DFT results

Crystal & System & Theory & Remark & Harmonic wavenumber of the band's lowest mode [cm-1] & Harmonic wavenumber of the band's highest mode [cm-1] & Harmonic wavenumber (as seen by a field normal to the surface) [cm-1] & Harmonic wavenumber (as seen by a field parallel to the surface) [cm-1] \\
\hline
alpha-cristobalite SiO$_{2}$ (101) surface carrying 4.9 × 10¹⁴ single silanols/cm² & band of the Si-O stretch of OH bonded to Si (mixed with the motion of the slab's own bonds; bend of OH bonded to Si; the 2nd highest in wavenumber of 3 such; 2 modes per cell) at the reacting site after the step O-H* + Si(nPr)(OMe)3 → O-Si(OMe)3* + C3H8, 1.6 nm² surface cell & r2SCAN+rVV10 & such values missed their lab check in r2SCAN+rVV10; the product may have lower forms & 957 & 971 & 957 & 965 \\